Calculated properties

[r2SCAN+rVV10//rev-vdW-DF2] reaction MoO2F2* + H* → MoO2F* + HF* on the Mo(110) surface (remark: the same calculation in rev-vdW-DF2 missed its lab check; only an estimate, as no saddle converged): activation barrier from the separately adsorbed reactants = 2.05 eV
[rev-vdW-DF2] the reaction cyclo[C(CH(CH2)(CH3))CHCC(CH3)(O)CHCH]* + O* → cyclo[C(CH(CH2)2)CHCC(CH3)(O)CHCH]* + OH* on Ru(10-15) (remark: this method missed its lab check): activation barrier from the separately adsorbed reactants = 1.81 eV
[r2SCAN+rVV10//rev-vdW-DF2] reaction NH3* + Cl* → NH2* + HCl* on the Ir(111) surface (remark: the same calculation in rev-vdW-DF2 missed its lab check): activation barrier from the separately adsorbed reactants = 2.02 eV
[optB88-vdW//rev-vdW-DF2] the reaction Rh(acac)3* + H* → Rh(acac)2* + Hacac* on Rh(111) precovered with 7.6 H per nm², 1.57 nm² cell, Hacac: acetylacetone (enol), acac: acetylacetonate (remark: the same calculation in rev-vdW-DF2 missed its lab check on clean surfaces' barriers; the barrier may be too high, as the path starts above the reactants' lowest state; DFT didn't follow the whole path): activation barrier from the separately adsorbed reactants = 1.85 eV
[rev-vdW-DF2] Ta(CH3)(NH2)Cl2_ad + H_ad → Ta(NH2)Cl2_ad + CH4_ad on TaN(10-11) (ε phase, N-terminated) (remark: this method missed its lab check; a lower path, on which other bonds change too, may exist; a much lower path may exist): activation barrier from the separately adsorbed reactants = 1.78 eV
[rev-vdW-DF2] the reaction Pt(MeCp)(CH3)3* + H* → Pt(MeCp)(CH3)2* + CH4* on Si-terminated PtSi(011) (axes b < a < c) (remark: this method missed its lab check): activation barrier from the separately adsorbed reactants = 1.07 eV
[RPBE//rev-vdW-DF2] reaction CCHCHCHC* + O* → CCHCCHC* + OH* on the Co(0001) surface: activation barrier from the separately adsorbed reactants = 2.23 eV
[rev-vdW-DF2] surface reaction Ir(CH3CH(CH2)CH3)(CO)3(ads) + H(ads) → Ir(CO)3(ads) + CH3CH(CH3)CH3(ads) on Al/Ir-terminated IrAl(110) (remark: this method missed its lab check): activation barrier from the separately adsorbed reactants = 1.07 eV
[RPBE//rev-vdW-DF2] AlF* + H* → Al* + HF* on the Al-terminated RuAl(100) surface (remark: a lower path, on which other bonds change too, may exist; a lower minimum lies just before the saddle): activation barrier from the separately adsorbed reactants = 2.20 eV
[RPBE//rev-vdW-DF2] Al(CH3)2* + TaI5* -> Al(CH3)2I* + TaI4* on Al-terminated Al3Ta (110) (remark: a lower minimum lies just before the saddle; further bonds break past the saddle): activation barrier from the separately adsorbed reactants = 0.06 eV
[RPBE//rev-vdW-DF2] TaCl5* + SiCl3* -> TaCl4* + SiCl4* on Si-terminated TaSi2 (10-12) (remark: the surface itself rearranges; the barrier may be far too high, as the path may not begin at the reactant's lowest pose; further bonds break past the saddle): activation barrier from the separately adsorbed reactants = 2.11 eV
[RPBE//rev-vdW-DF2] reaction Mo((CH3)3CN)2(N(CH3)2)2(NH2)* + H* → Mo((CH3)3CN)2(N(CH3)2)(NH2)* + HN(CH3)2* on Mo/N-terminated β-Mo2N(001): activation barrier from the separately adsorbed reactants = 1.04 eV
[rev-vdW-DF2] reaction TiBr* + H* → Ti* + HBr* on Si-terminated C49-TiSi2(021) (axes a < c < b) (remark: this method missed its lab check; only an estimate, as no saddle converged): activation barrier from the separately adsorbed reactants = 2.43 eV
[r2SCAN+rVV10//rev-vdW-DF2] the reaction SiH4* + Cl* → SiH3* + HCl* on Si-terminated hexagonal MoSi2(10-11) (remark: the same calculation in rev-vdW-DF2 missed its lab check): activation barrier from the separately adsorbed reactants = 1.82 eV
[r2SCAN+rVV10//rev-vdW-DF2] ScCp2Cl dechlorination (ScCp2Cl* + AlCl2* → ScCp2* + AlCl3*) over Al/Sc-terminated Al3Sc(111) (remark: the same calculation in rev-vdW-DF2 missed its lab check): activation barrier from the separately adsorbed reactants = 0.49 eV
[rev-vdW-DF2] reaction CH3CC* + O* → CH2CC* + OH* on the Ni(111) surface (remark: this method missed its lab check): activation barrier from the separately adsorbed reactants = 1.24 eV
[RPBE//rev-vdW-DF2] reaction Ni(tmeda)Cl2* + SiI3* → Ni(tmeda)Cl* + SiClI3* on Ni-terminated δ-Ni2Si(100) (axes b < a < c), tmeda: tetramethylethylenediamine (remark: close to its periodic image, so may depend on the cell's size; only an estimate, as no saddle converged; further bonds break past the saddle): activation barrier from the separately adsorbed reactants = 1.55 eV
[rev-vdW-DF2] NH3_ad + I_ad → NH2_ad + HI_ad on TiSi(210) (Si-terminated, b < c < a) (remark: this method missed its lab check; a lower minimum lies just before the saddle): activation barrier from the separately adsorbed reactants = 1.73 eV
[RPBE//rev-vdW-DF2] AlI3* + RhCl3* → AlClI3* + RhCl2* step on the (110) surface of RhAl with mixed Al/Rh termination (remark: close to its periodic image, so may depend on the cell's size; further bonds break past the saddle): activation barrier from the separately adsorbed reactants = 0.58 eV
[rev-vdW-DF2] the reaction HI* + O* → OH* + I* on Si-terminated tetragonal WSi2(112) (remark: this method missed its lab check; the surface itself rearranges; the top lies below the separated reactants or products): activation barrier from the separately adsorbed reactants = -0.02 eV
[rev-vdW-DF2] reaction CHC(O)CHO* + O* → CHC(O)CO* + OH* on the Cu(111) surface (remark: this method missed its lab check): activation barrier from the separately adsorbed reactants = 0.86 eV
[RPBE//rev-vdW-DF2] surface step NH* + O* → OH* + N* over Co/Si-terminated CoSi(100): activation barrier from the separately adsorbed reactants = 0.98 eV
[r2SCAN+rVV10//rev-vdW-DF2] surface reaction AlH(CH3)2Cl* + Ti(CH3)Cl2* → Al(CH3)2Cl* + TiH(CH3)Cl2* on the Al-terminated γ-TiAl(110) surface (remark: the same calculation in rev-vdW-DF2 missed its lab check; a bond is so stretched that an adsorbate may be little more than its pieces; the energy of spin polarization is rev-vdW-DF2's; the saddle is only one stage's, and another may be higher; the barrier may be far too high, as the path may not begin at the reactant's lowest pose; the path may not begin at the reactant's pose; DFT didn't follow the whole path; the slab's lower magnetic state isn't used): activation barrier from the separately adsorbed reactants = 0.34 eV
[optB88-vdW//rev-vdW-DF2] reaction Ru(Me-amd)* + H* → Ru* + HMe-amd* on Ru/Si-terminated CsCl-type RuSi(110), HMe-amd: N,N'-dimethylacetamidine, Me-amd: N,N'-dimethylacetamidinate (remark: the same calculation in rev-vdW-DF2 missed its lab check; only an estimate, as no saddle converged): activation barrier from the separately adsorbed reactants = 1.19 eV
[rev-vdW-DF2] reaction TiF2* + H* → TiF* + HF* on Al-terminated Al3Ti(110) (remark: this method missed its lab check; the saddle is only one stage's, and another may be higher; DFT didn't follow the whole path): activation barrier from the separately adsorbed reactants = 2.28 eV
[RPBE//rev-vdW-DF2] the reaction MoH* + H* → Mo* + H2* on Si-terminated Mo5Si3(110) (remark: only an estimate, as no saddle converged): activation barrier from the separately adsorbed reactants = 0.97 eV
[r2SCAN+rVV10//rev-vdW-DF2] conversion of adsorbed Ti(NH)Br3 and adsorbed hydrogen into adsorbed Ti(NH)Br2 and adsorbed HBr on N/Ti-terminated TiN(100) (remark: the same calculation in rev-vdW-DF2 missed its lab check; freeing the products takes more than this barrier; a reactant or product has no intact minimum): activation barrier from the separately adsorbed reactants = 2.15 eV